| Compound | Space group | System | Theory | Result |
|---|---|---|---|---|
| HfZrIr6 | P4/mmm | V substituting for Zr, 1 in 4 | r2SCAN | a-axis lattice constant 5.557 Å; c-axis lattice parameter 3.936 Å; average distance from the dopant site to its 12 nearest neighbors 2.713 Å; ΔV_atom/V_atom -1.299 % |
| FHf18N11Zr6 | Cm | - | r2SCAN | a-axis lattice constant 11.84 Å; length of lattice vector b 9.730 Å; c-axis lattice parameter 11.23 Å |
| AgHfZr | I4mm | substitutional titanium impurity at the zirconium site (Ti_Zr), 1 in 9 | r2SCAN | a-axis lattice constant 3.221 Å; c-axis lattice parameter 11.95 Å; average distance from the dopant site to its 12 nearest neighbors 3.078 Å; ΔV_atom/V_atom -1.022 % |
| MnSe | P4/nmm | substitutional bismuth impurity at the manganese site (Bi_Mn), 1 in 16 | rVV10 | a-axis lattice constant 4.089 Å; c-axis lattice parameter 5.514 Å; average distance from the dopant site to its 4 nearest neighbors 2.897 Å; ΔV_atom/V_atom 2.830 % |